Calculated properties

## CrO7SbY2 in Imma, #74, (001) face
r2SCAN meta-GGA results
E_surf: 1.67 J/m²

## HfN3Sc2 in P-3m1, #164
r2SCAN meta-GGA results
cell volume per atom: 11.4 Å3/atom

## GeInO3 in P-31m, #162
ensemble Monte Carlo (on r2SCAN's valleys corrected by HSE06) results
relative decrease in electron velocity between the peak-velocity field and twice that field: 36 %
electron peak velocity v_peak: 2.76 10⁷ cm/s
field strength at which the electron drift velocity rises to 90% of its maximum: 220 kV/cm
electron drift mobility in the field direction from Monte Carlo simulation: 340 cm2/V·s
field Ep at the maximum of the electron velocity-field characteristic: 310 kV/cm
average carrier energy for electrons under a 100 kV/cm applied field: 0.068 eV

## Ni4ScZn in F-43m, #216
r2SCAN, from the optical spectrum results
Drude plasma energy ħω_p: 4.03 eV

## Th2Tl3 in P4/m, #83
r2SCAN meta-GGA results
formation energy: -0.22 eV per atom

## Be4O7Te in F-43m, #216
r2SCAN meta-GGA results
calculated min. direct gap: 2.39 eV

## LaInS3 in Pnma
r2SCAN+rVV10 results
net magnetization: 0.00 Bohr magnetons per atom

## MgNi6Sc12 in Im-3, #204
r2SCAN meta-GGA results
imaginary part of the interband dielectric function averaged over 800–2500 nm: 43.3
⟨σ_abs⟩/V over the 700–1350 nm band for a small sphere in H₂O: 5.3 μm² per μm³
⟨σ_abs⟩/V over the 400–700 nm band for a small sphere in H₂O: 19.3 μm² per μm³

## Rh2Cu3 in R-3m
r2SCAN+rVV10 results
formation energy: 0.05 eV per atom

## Al2O4Ra in P6_322, #182
r2SCAN meta-GGA results
lattice thermal conductivity along the a axis at 300 K from the Boltzmann transport equation with r2SCAN: 1.78 W/m·K
component of the lattice thermal conductivity tensor along b at 300 K (DFT-r2SCAN, BTE): 1.78 W/m·K
κph ∥ c (300 K, BTE, r2SCAN): 3.80 W/m·K
phonon mean free path at which the normalized cumulative κL reaches 0.5 (BTE with r2SCAN, T = 300 K): 1.8 nm
isotropic average of the lattice thermal conductivity tensor at 300 K without isotopic disorder (phonon Boltzmann equation, r2SCAN meta-GGA): 2.46 W/m·K
four-phonon scattering fraction for heat-carrying modes at 300 K from the Boltzmann transport equation with r2SCAN: 20.8 %

## Na2ZnSiTe4 in I-42m
r2SCAN+rVV10 results
net magnetization: 0.00 Bohr magnetons per atom

## brownmillerite-type In2O5Sr2
HSEsol results
calculated band-gap energy: 2.32 eV

## ScGaO3 in C2/m
DFT (PBEsol) results
bulk modulus B: 153 GPa

## CaO6RuSrY in Pc, #7
r2SCAN meta-GGA results
remark: without scattering by spins
lattice thermal conductivity along the a axis at 300 K from the Boltzmann transport equation with r2SCAN: 2.67 W/m·K
component of the lattice thermal conductivity tensor along b at 300 K (DFT-r2SCAN, BTE): 2.76 W/m·K
κph ∥ c (300 K, BTE, r2SCAN): 2.63 W/m·K
isotropic average of the lattice thermal conductivity tensor at 300 K without isotopic disorder (phonon Boltzmann equation, r2SCAN meta-GGA): 2.77 W/m·K
phonon thermal conductivity κph in the direction where it is highest, from the Boltzmann equation with r2SCAN at 300 K: 2.99 W/m·K

## Pb2Pt3Te2 in R-3m, #166
r2SCAN meta-GGA results
Ep,mid/Ep,max of the three principal plasma energies: 1
total solar absorptance of a smooth, flat surface: 51 %
daylight transmittance at a film thickness of 10 nm: 25 %
quasi-static Q_LSPR (−ε1/ε2) at 633 nm: 0.00
reflectance R at λ = 633 nm: 47 %
polarization-dependent reflectance difference (633 nm): 6 points

## O9Sb4Zn in P2/c, #13
r2SCAN, from the elastic constants results
longitudinal elastic wave velocity of the polycrystalline aggregate: 4.96 km/s
polycrystalline transverse sound velocity: 2.61 km/s
elastic Debye temperature: 363 K

## MgMoN2 in P63/mmc
r2SCAN meta-GGA results
volumetric mass density: 6.38 g/cm3
ΔE vs. competing phases: -217 meV/atom
atomization energy per atom: 5.30 eV per atom

## LiSb4Se7 in P-3m1, #164
r2SCAN+rVV10 results
formation energy: -0.40 eV per atom

## Hf4N6Th in Cmcm, #63
r2SCAN+rVV10 results
bulk modulus B: 243 GPa

## CuGd3O6 in P-1, #2
r2SCAN+U results
calculated min. direct gap: 1.20 eV

## GaNdSb2 in I-42d, #122
r2SCAN+rVV10 results
bulk modulus B: 68 GPa

## ZrSnO4 in Cmmm
r2SCAN meta-GGA results
κ_lat along the highest-conductivity axis (T = 300 K, r²SCAN): 39.19 W/m·K

## Ag4Se5S in Pmmn, (001) surface
r2SCAN meta-GGA results
E_surf: 0.23 J/m²

## Bi4CdSe7 in C2/m, #12
r2SCAN+rVV10 results
calculated band-gap energy: 1.04 eV

## HgMg4S5 in Cmc2_1, #36
r2SCAN meta-GGA results
cell volume per atom: 23.3 Å3/atom

## Li2Mn2O7Si2 in Ama2, #40
r2SCAN+U+rVV10 results
calculated min. direct gap: 3.32 eV

## CuLuO2 in R-3m, #166
r2SCAN meta-GGA results
cell volume per atom: 14.5 Å3/atom

## TiW in Cmmm
r2SCAN, with independent particles results
imaginary refractive index k of the film at 193 nm: 2.86
thin-film refractive index (n) at λ = 193 nm: 0.90
thickness giving an optical density (OD) of 3 at a wavelength of 193 nm: 39 nm

## O6PuSr3 in R-3, #148
r2SCAN with the gap of HSE06, with independent particles results
imaginary refractive index k of the film at 248 nm: 0.35
thin-film refractive index (n) at λ = 248 nm: 2.18

## NSnTi2 in P6_3/mmc, #194
r2SCAN meta-GGA results
cell volume per atom: 14.5 Å3/atom

## F6MgNi2 in P4_2/mnm, #136, temperature: 300, grain: 20
Boltzmann equation in the hybrid HSE06 results
remark: without scattering by spins
direction-averaged lattice thermal conductivity κ_lat at 300 K from the HSE06 phonon BTE: 12.86 W/m·K
lattice thermal conductivity along the least conductive direction at 300 K (BTE, HSE06): 11.48 W/m·K
HSE06 Boltzmann-transport lattice thermal conductivity anisotropy (highest/lowest direction) at 300 K: 1.36
orientation-averaged phonon thermal conductivity at 300 K for a crystallite size of 20 nm, calculated with the HSE06 hybrid functional: 5.88 W/m·K

## CaFeMnSi2 in I-4m2, #119
r2SCAN meta-GGA results
bulk modulus B: 85 GPa